Calculations on Ga<sub>3</sub>Al<sub>2</sub>N<sub>2</sub>Sb<sub>3</sub> (Cm) (lattice fixed to that of Ga<sub>3</sub>Al<sub>2</sub>N<sub>2</sub>As<sub>3</sub>) with PBEsol yield a density of states within about 0.2 eV of the Fermi level of 0.132 states/eV per atom. With HSE06, we obtain for KNp<sub>2</sub>Te<sub>6</sub> (Immm) (+1% isotropic strain within the (001) plane) a density of states within about 0.2 eV of the Fermi level of 0.318 states/eV per atom. Calculations on Sn<sub>2</sub>ZrSe<sub>4</sub>Te<sub>2</sub> (P-3m1) with r2SCAN+D3(BJ) yield a density of states within about 0.2 eV of the Fermi level of 0.169 states/eV per atom. With LDA, we obtain for B2 VRu (Pm-3m) (at 12 GPa) a density of states within about 0.2 eV of the Fermi level of 1.547 states/eV per atom and a mean Fermi velocity of 3.238 10⁵ m/s. Measurements on unstrained Mn3Ge (hexagonal, P63/mmc) find an ordered moment of 2 μB (for Mn, neutron diffraction). With mBEEF, we obtain for Mn<sub>3</sub>Ge (Pm-3m) ([001], [110] shear strain component = +4.5%) a density of states within about 0.2 eV of the Fermi level of 0.815 states/eV per atom, a mean Fermi velocity of 1.600 10⁵ m/s, a spin polarisation near the Fermi level of -75.33 % and a largest spin moment on one atom of 2.410 μB. Calculations on TaVN (P4/nmm) with LDA yield a density of states within about 0.2 eV of the Fermi level of 0.476 states/eV per atom. Calculations on BaPt3Si (P4/nmm) with HSE06 yield a density of states within about 0.2 eV of the Fermi level of 0.176 states/eV per atom. With r2SCAN, we obtain for Ir<sub>3</sub>PtPd (R3m) (at a pressure of 2.5 GPa) a density of states within about 0.2 eV of the Fermi level of 1.223 states/eV per atom. Calculations on CrB<sub>2</sub> (R-3m) with PBEsol yield a density of states within about 0.2 eV of the Fermi level of 0.405 states/eV per atom. With LDA, we obtain for KRhF<sub>6</sub> (R-3) ((10-10) plane strained biaxially by +2%, remaining dimensions unchanged) a density of states within about 0.2 eV of the Fermi level of 0.806 states/eV per atom, a spin polarisation near the Fermi level of -99.63 % and a largest spin moment on one atom of 1.106 μB. Calculations on Cd<sub>4</sub>SnS<sub>3</sub>Te<sub>2</sub> (R3m) with r2SCAN+rVV10 yield a density of states within about 0.2 eV of the Fermi level of 0.157 states/eV per atom. With r2SCAN+SOC, we obtain for InGeTe2 (P4/mmm) a density of states within about 0.2 eV of the Fermi level of 0.477 states/eV per atom. With r2SCAN, we obtain for Ti<sub>3</sub>Ru (Fm-3m) a density of states within about 0.2 eV of the Fermi level of 0.690 states/eV per atom, a mean Fermi velocity of 4.211 10⁵ m/s, a spin polarisation near the Fermi level of 2.98 % and an energy relative to the Immm structure of 71.74 meV/atom. Calculations on MgZrBi (P4/nmm) with LAK yield a density of states within about 0.2 eV of the Fermi level of 0.354 states/eV per atom. Calculations on V<sub>2</sub>CrFe (Fm-3m) with BLYP yield a density of states within about 0.2 eV of the Fermi level of 0.644 states/eV per atom. With PBEsol, we obtain for La<sub>2</sub>Cd<sub>2</sub>Ge (Cmcm) (under uniaxial strain of +0.75% in the [100] direction) a density of states within about 0.2 eV of the Fermi level of 0.922 states/eV per atom, an energy relative to the unstrained cell of 0.243 meV/atom and a uniaxial stress, positive in tension of 0.510 GPa.